Computed values

## BaCuSF (barium copper sulfide fluoride) (P4/nmm)
DFT-PBE results
formation energy from the elements: -2.05 eV per atom

## FeTa4Te4 (Cccm)
r2SCAN+rVV10 results
maximum atomic magnetic moment μ_max: 1.42 Bohr magnetons
spontaneous magnetization: 0.00 T
absolute spin polarisation at the Fermi level: 0.0 %

## RbCuO2 (Cmcm)
DFT-r2SCAN results
formation energy from the elements: -1.14 eV per atom

## K2HgGeSe4 (I-42m)
r2SCAN+rVV10 results
mean atomic volume: 27.1 Å³/atom

## YGeNbO6 (P312)
DFT-r2SCAN results
mean atomic volume: 12.2 Å³/atom

## RbPO2F2 (rubidium difluorophosphate) (Pnma)
DFT-r2SCAN results
theoretical bandgap energy: 6.17 eV

## KAgBi2O4 (C2/m)
DFT-r2SCAN results
total magnetic moment per atom: 0.00 Bohr magnetons per atom

## VBr2 (vanadium dibromide) (R-3m)
r2SCAN+rVV10 results
formation energy from the elements: -1.28 eV per atom
lab value: VBr2 (CdI2 type, P-3m1): formation enthalpy = -83 kcal/mol, or -1.2 eV/atom (298 K)

## Li2ScPb (Fm-3m)
DFT-r2SCAN results
maximum atomic magnetic moment μ_max: 0.45 Bohr magnetons
spontaneous magnetization: 0.00 T
absolute spin polarisation at the Fermi level: 0.0 %
energy of the lowest non-ferromagnetic order relative to the ferromagnetic state: -19 meV per magnetic atom

## ScNi (Pnma)
DFT-r2SCAN results
total magnetic moment per atom: 0.00 Bohr magnetons per atom

## CuGa5S4 (I-4)
DFT-r2SCAN results
mean atomic volume: 20.7 Å³/atom

## MgSc2S4 (Fd-3m)
r2SCAN+rVV10 results
mass density: 2.68 g/cm^3
decomposition energy ΔEd (compound minus competing phases): -6 meV per atom
E_coh per atom: 5.29 eV per atom